## Ca₄AsPO (I4mm)
r2SCAN results
distance to the convex hull: 1 meV/atom
atomization energy per atom: 4.42 eV atom⁻¹
mass density: 3.02 g cm⁻³

## TiAlCa₂Si₂O₉F (P1), 600 K
r2SCAN results
50% thermal conductivity accumulation frequency at 100 nm grain size: 135 1/cm
90% thermal conductivity accumulation frequency at 100 nm grain size: 418 1/cm

## SrSb2F12 (P-1)
r²SCAN+rVV10 results
1D u_rms(Sr) at 0 K: 0.048 Å
1D u_rms(Sb) at 0 K: 0.036 Å
1D u_rms(F) at 0 K: 0.066 Å

## WCrInO₆ (P-31c)
r²SCAN+U and HSE06 results
optical permittivity ε_opt: 4.80
lattice contribution to the permittivity ε_latt: 16.3
index of refraction (n): 2.19
birefringence δ: 0.228
optical reflectivity at photon energies below E_g: 0.139
electronic polarizability α_e: 13.6 Å³ per formula unit

## La₂Si₄CN₆ (Pnma), conduction electrons
r²SCAN + SOC results
thermopower at 600 K for a doping level of 1e+18 cm⁻³: -649 uV/K
thermopower at 600 K for a doping level of 1e+19 cm⁻³: -451 uV/K
thermopower at 600 K for a doping level of 1e+20 cm⁻³: -256 uV/K
thermopower at 600 K for a doping level of 1e+21 cm⁻³: -81 uV/K

## BaZnTiSe4 (P4/nbm), at 300 K
r²SCAN+rVV10 results
lattice thermal conductivity κ_L: 1.9 W/m-K
κ_lat without phonon-isotope scattering: 1.9 W/m-K
phonon thermal conductivity for a grain size of 100 nm: 1.4 W/m-K
thermal diffusivity of the lattice: 1.4 mm²/s
heat capacity at constant volume (C_v): 1.34 MJ/(m³ K)
heat-capacity-weighted anharmonic phonon linewidth as a percentage of frequency: 2.1

## RuCuF₇ (Imma)
r²SCAN and HSE06 results
static k value: 4.8

## AlAg₂AsSe₄ (I-4)
r²SCAN+rVV10 and r²SCAN results
frequency of the strongest Raman-active phonon: 161 1/cm
area % of the strongest Raman peak: 32
Raman scattering efficiency of the most intense mode: 4900 ×10⁻⁹ per cm per sr
total Raman scattering efficiency: 15000 ×10⁻⁹ per cm per sr
average high-frequency dielectric constant ε_∞: 8.98